Calculated properties

## thermal ALD of Rh on Rh(111) from Rh(EtCp)(chd), then CH3CH2OH, doses: 10 Pa for 2 s then 100 Pa for 10 s, with 5 s purges, chd: 1,3-cyclohexadiene
a mean-field microkinetic model on rev-vdW-DF2 (worse than guessing on published processes) results
remark: this model missed its lab check; the model has no sink for the precursor's carbon, so any that stays limits growth; no growth of Rh, with solid C favoured; that may be false, as this functional puts deposition too far uphill
net per-cycle Rh growth at 100 °C: 0.00 atoms/nm²
net per-cycle Rh growth at 200 °C: 0.00 atoms/nm²
net per-cycle Rh growth at 300 °C: 0.00 atoms/nm²
net per-cycle Rh growth at 400 °C: 0.00 atoms/nm²

## amorphous gallium zinc oxide with an atomic Ga:Zn ratio of 1:2, O atom (bonded to 4 Zn; 3.44 Å from the defect) at interstitial H (charge +1; as a hydroxyl; nearest metals Ga at 2.4 Å, Zn at 2.5 Å, Zn at 2.6 Å, Ga at 2.8 Å and Zn at 3.1 Å)
HSE06 on r2SCAN geometries results
remark: such values missed their lab check; a learned potential made the glass
electric quadrupole coupling constant C_Q of the O-17 nucleus: 3.87 MHz

## α-cristobalite SiO2(101) with 4.9 single silanols per nm², O atom (in C8H14HfNO; bonded to C and Hf; accepting an H bond from O) of the adsorbed product of the step O-Hf(C5H5)(NMe2)2* + MeOH → O-Hf(C5H5)(NMe2)(OMe)* + HNMe2 (earlier: HfCp(NMe2)3 binds at O-H and loses NMe2 as HNMe2), coverage 0.61 per nm²
r2SCAN+rVV10 results
remark: the product may have lower forms
d(O–C): 1.41 Å
d(O–Hf): 1.95 Å
acceptor···H separation in the H bond accepted from O–H: 1.68 Å
height relative to the topmost heavy atom of the surface before adsorption: 1.6 Å

## bare Ru(0001) surface, ordered monolayer of the amine C12H27N (R-NH2 → RNH2*, R = dodecyl)
BEEF-vdW on rev-vdW-DF2 geometries results
remark: not checked against measurements; a small difference, which magnifies errors
grafting energy per additional molecule between grafting densities of 3.97 and 4.54 nm⁻² (negative = favourable): -0.7 eV
grafting energy per additional molecule between grafting densities of 4.54 and 5.29 nm⁻² (negative = favourable): -2.5 eV

## alpha-Al2O3 (space group R-3c), Fe on Al's site, charge +2, 3 unpaired electrons, no free-carrier scattering, 1e20 defects/cm³, 300 K, relaxation-time approximation
HSE06 (partly with r2SCAN force constants) + T-matrix and Boltzmann transport results
remark: the same calculation in r2SCAN missed its lab check on dopants that give free carriers; the defect's scattering is probably a little low; leaves out scattering by the defect's spin or reorientation
phonon frequency f_50 at 50% of the accumulated κph: 4.3 THz
phonon mean free path Λ corresponding to a normalized cumulative thermal conductivity of 50%: 61 nm

## amorphous InGaZnO₄ quenched at 270 K/ps, O atom (bonded to 1 In and 2 Ga at 1.84 to 2.06 Å), quenched sample no. 2, free of defects
LAK on r2SCAN geometries results
remark: such values missed their lab check; a learned potential made the glass
electric quadrupole coupling constant C_Q of the O-17 nucleus: 5.25 MHz

## hydrogenated amorphous silicon nitride (SiN:H) with 20% H (modelled as Si44N62H26), one N2 molecule, at one cell's bottleneck, in a ring of 6 Si and 6 N atoms, centred 1.52 Å from the nearest atom of the undisturbed glass, closest contact N to H 2.03 Å
rev-vdW-DF2 on r2SCAN+rVV10 geometries results
remark: not checked against measurements; the glass is a bond-switching model; for the intact gas, which may also react with the glass
overall permeation barrier along the optimal minimum-energy path (MEP) through the glass, referenced to the isolated gas species: 3.18 eV
diffusion barrier (highest point on the lowest-barrier path through the glass, relative to the lowest-energy site): 2.77 eV

## clean W(110) surface, MoCl5 adsorbed on a full inhibitor layer of 1,2-ethanedithiol (bound by ethanedithiol → C2H4* + 2 S* + H2; 2.0 per nm²), less one molecule per cell,, cell footprint 1.48 nm², gas pressure set to 10 Pa
transition-state theory on optB88-vdW//r2SCAN+rVV10 results
remark: not checked against measurements; the inhibitors move aside, over an unknown barrier; with estimated vibrations
log₁₀ of the equilibrium fractional surface coverage of the undissociated molecule at 400 °C, reactions excluded: 0.0

## H–Ta pair (neutral atoms, isolated), lowest-lying state found, unrestricted orbitals
scalar-relativistic PBE0 results
remark: unlike r2SCAN's
Nα − Nβ at R = 0.4 Å: 4
Nα − Nβ at R = 0.9 Å: 2
Nα − Nβ at R = 1 Å: 2
Nα − Nβ at R = 1.1 Å: 2
Nα − Nβ at R = 1.2 Å: 2

## wurtzite GaN co-doped with Ca (8.33% of cation sites) and Zr (8.33% of cation sites), zero external stress, random alloy modelled by one Ga₄₀Ca₄Zr₄N₄₈ SQS
HSE06 results
remark: the same calculation in r2SCAN+rVV10 missed its lab check
high-frequency relative permittivity ε∞ perpendicular to c: 5.34
electronic dielectric constant along [0001]: 5.49

## unsupported (001) nanosheet comprising 6 cationic layers of orthorhombic Pca21-Hf₀.₅Zr₀.₅O₂, polar c axis, alternating Hf and Zr planes, 1×2 supercell, 1 OH⁻ adsorbed on the positive surface and 1 H⁺ on the negative surface per 53 Å² cell
r2SCAN+rVV10 results
remark: not checked against measurements
mean metal–OH distance for OH bonded to 2 metal atoms at the positive polar face: 2.16 Å
average net Bader charge of 2-fold cation-coordinated OH at the positive polar surface: -0.66 e

## β-Si₃N₄(0001) with surface densities of 6.0 NH₂/nm² and 6.0 NH/nm², etch step (*N)2(*NH)SiF + H2O(g) → (*N)(*NH)SiF(OH) + *NH (H2O breaking the Si-N back bond (to *N)), 1.50 nm^2 surface supercell
r2SCAN+rVV10 results
remark: this method missed its lab check on barriers; a lower path may exist
energy barrier from the adsorbed state: 2.51 eV
transition state energy with respect to the separated reactants: 2.07 eV
Eb,rev: 1.78 eV

## gas-phase ion-pair formation e⁻ + GeH3(tBu) → GeH2(tBu)⁺ + H⁻ + e⁻
r2SCAN-D4//ωB97X-D3(BJ) results
remark: not checked against measurements
0 K thermochemical limit for the reaction: 9.83 eV

## dissociative electron capture by Al(O₂CH) in the gas phase to form Al⁻ and O₂CH
CCSD(T)//ωB97X-D3(BJ) results
remark: not checked against measurements
0 K thermochemical limit for the reaction: 5.08 eV

## reaction FeO(OH)₂(g) + e⁻ → Fe(OH)₂⁺(g) + O(g) + 2e⁻
PBE0-D3(BJ)//ωB97X-D3(BJ) results
remark: not checked against measurements; the double hybrid and the other functionals disagree
0 K thermochemical limit for the reaction: 11.73 eV

## Ga/Ta-codoped Hf₀.₅Zr₀.₅O₂ in the antipolar Pbca phase, 3.12 cation% Ga and 3.12 cation% Ta, zero external stress, random alloy modelled by one Hf₁₅Zr₁₅GaTaO₆₄ SQS
PBEsol results
remark: not checked against measurements
minimum pseudocubic lattice parameter: 4.997 Å
middle pseudocubic lattice parameter: 5.050 Å
longest pseudocubic axis: 5.218 Å

## Si(001)-2×1 surface without adsorbates, band of the twist of SiH2 bonded to Ge and Si (mixed with the wag of SiH2 bonded to Ge and Si; one mode per cell) at the reacting site after the step Si2H6(g) → Si2H5* + H* (at the two atoms of one dimer (bare Si and bare Ge)), supercell cross-section 2.4 nm²
PBEsol results
remark: not checked against measurements; the product may have lower forms; rough, from few k-points
infrared intensity per cell, sum of the two in-plane polarizations: 140 km/mol

## gaseous CrCp2
PBE0-D3(BJ) results
remark: a ground state's spin is unsure
energy of the quintet relative to the triplet: 21.1 kJ/mol
ΔE(BS singlet − triplet): 43.0 kJ/mol

## gas-phase ion-pair formation e⁻ + In(MeCp) → In⁺ + MeCp⁻ + e⁻
B2GP-PLYP-D3(BJ)//ωB97X-D3(BJ) results
remark: not checked against measurements
0 K thermochemical limit for the reaction: 7.30 eV

## reaction hfac* → CHC(CF3)O* + CF3CO* on Ir(111), hfac: hexafluoroacetylacetonate
RPBE//rev-vdW-DF2 results
activation barrier relative to the adsorbed reactant: 0.10 eV

## the reaction SiH2F2* → SiHF2* + H* on Si-terminated IrSi(011) (axes b < a < c)
r2SCAN+rVV10//rev-vdW-DF2 results
remark: the same calculation in rev-vdW-DF2 missed its lab check; the path may rise further; only an estimate, as no saddle converged; further bonds break past the saddle
activation barrier relative to the adsorbed reactant: 0.02 eV
apparent activation energy relative to the gas-phase reactant: -0.32 eV

## clean (1̄11) face of HfO₂ in the monoclinic phase, Cl atom (bonded to Si; Cl-Si 2.11 Å) of intact adsorbed SiCl4, surface coverage 0.76 nm⁻²
r2SCAN ΔSCF on r2SCAN+rVV10 geometries results
remark: not checked against measurements; at best metastable, as a reacted form is lower
Cl 2p3/2 CLS vs. Si-bonded Cl in gas-phase SiCl₄: -2.45 eV
initial-state Cl 2p3/2 chemical shift referenced to Si-bonded Cl in the free SiCl₄ molecule: -1.15 eV
final-state contribution to the Cl 2p3/2 core-level shift relative to Cl bonded to Si in gas-phase SiCl₄: -1.30 eV

## the second intermediate in the aqueous cleavage of the Si-O bond of SiF3-OPO(OH)2 (a cluster model of phosphosilicate glass) by water (helped by H3PO4), 3 further explicit waters, etchant at 1 mol/L, associative path; at this point: adduct
ωB97M-V/SMD//B3LYP-D4 results
WBI of the Si–O bond to the leaving group: 0.61
intrinsic atomic orbital partial charge on the central silicon atom: 2.02 e
IAO-derived partial atomic charge on the O being displaced: -0.97 e

## CoAl (cobalt aluminide) (space group Pm3̄m), free-standing 1.31 nm diameter [110] nanowire, 48-atom Al₂₄Co₂₄ repeat unit
RPBE on rescaled PBEsol geometries results
remark: this method missed its lab check on elements' work functions
work function: 4.21 eV

## Zn-O bond cleavage in Zn(OH)(H₂O)₂-OZn(OH)(H₂O)₂ (a cluster model for In, Ga, Zn or Sn oxides such as IGZO or ITO) by aqueous NH₃, 3 additional explicit waters, etchant concentration 1 mol/L, via initial coordination of the entering group to the metal
PBE0-D3(BJ)/SMD//B3LYP-D4 results
remark: this method missed its lab check; includes the metal's uptake of water; the metal may hold too few waters; forms with a further bridge, which can be much lower, were left out
Gibbs energy change ΔG for forming the prereaction complex from the separated reactants at 25 °C: -11.7 kJ/mol
free energy of the Zn–N bond-forming transition state TS1 relative to the isolated reactants at 25 °C: 15.0 kJ/mol
Gibbs free energy of the intermediate (bond intact, new non-water ligand on the metal) relative to the separated reactants at 25 °C: -40.9 kJ/mol
Gibbs free energy of TS2 (Zn–O bond cleavage) relative to the separated reactants at 25 °C: -2.1 kJ/mol
free energy of the product complex with respect to the isolated reactants at 25 °C: -30.1 kJ/mol

## Co-doped polar orthorhombic Hf₀.₅Zr₀.₅O₂ (Pca2₁) with Co on 6.25% of cation sites and charge-compensating vacancies on 3.12% of O sites, zero external stress, random alloy modelled by one Hf₁₅Zr₁₅Co₂O₆₂ SQS
r2SCAN+rVV10 results
density (ρ): 8.003 g/cm3
effective frequency of the polar phonons: 301 cm⁻¹

## gaseous Rh(OAc)⁺, doublet, cation of: (acetato)rhodium
B2GP-PLYP-D3(BJ)//ωB97X-D3(BJ) results
quartet–doublet electronic energy gap (EQ − ED): 0.40 eV

## bare NiAl(110) following fluorine adsorption, 26.0 × 10¹⁴ cm⁻² F added, 0.92 nm^2 surface supercell
RPBE//r2SCAN+rVV10 results
remark: a rebuilt layer, which a real surface needn't reach; r2SCAN+rVV10 missed its lab check on level shifts
work function Φ: 5.83 eV
work function shift with respect to the unmodified surface: 1.21 eV

## wet-etch step in which HF in water breaks the Si-O bond of the SiO₂ cluster model SiF₃-OSiF₃, 3 additional explicit H₂O, etchant at 1 mol L⁻¹, associative reaction path
PBE0-D3(BJ)/SMD//B3LYP-D4 results
remark: this method missed its lab check; the change with temperature is unreliable
base-10 logarithm of the per-bond Eyring rate in s⁻¹ at 80 °C and an etchant concentration of 1 mol L⁻¹: 6.8

## amorphous mixed oxide of indium, gallium and zinc in the atomic proportions 4:2:3, Zn atom (bonded to 4 O; to 5 O without the defect; 2.73 Å from the defect) at interstitial H (charge -1; as a hydroxyl; nearest metals Zn at 2.3 Å, Ga at 2.3 Å, Zn at 2.6 Å, Zn at 2.7 Å and In at 2.7 Å)
r2SCAN results
remark: not checked against measurements; a learned potential made the glass; metals trap two of the electrons, and in HSE06 such forms are almost never as stable as charge +1; without the cell's charged background, about 0.2 eV higher per unit of positive charge; with the core hole its sign may differ
initial-state ΔBE(Zn 1s) vs. the Zn mean in the defect-free film: 0.01 eV
change in the atom's initial-state Zn 1s binding energy on introducing the defect: -0.20 eV

## otherwise clean 2×1 surface of fully strained Si₀.₅Ge₀.₅(001) on Si, in-plane strain −2.0%, reaction Si2H5* → SiH(SiH3)* + H* (decomposition of an adsorbed fragment; the group's H moves to a surface Si atom that is three or more bonds from its site, and its Si atom bonds to a surface Si atom that is bonded to its site) at the two atoms of one dimer (Si-Si2H5 and Si-H), periodic surface cell, 2.36 nm²
transition-state theory on rev-vdW-DF2//r2SCAN+rVV10 results
remark: r2SCAN+rVV10 missed its lab check on barriers; a lower path may exist; a spin crossing wasn't calculated; a structure isn't fully relaxed; one random arrangement of the alloy
decadic logarithm of the kinetic constant for passing over the barrier, k in s⁻¹, at 400 °C: 4.7
decadic logarithm of the kinetic constant for passing over the barrier, k in s⁻¹, at 600 °C: 6.6
decadic logarithm of the kinetic constant for passing over the barrier, k in s⁻¹, at 800 °C: 7.7
decadic logarithm of the kinetic constant for passing over the barrier, k in s⁻¹, at 1000 °C: 8.5

## the reaction HI* + O* → OH* + I* on Mo(111)
RPBE//rev-vdW-DF2 results
remark: not checked against measurements
ΔrE for separately adsorbed species: -2.05 eV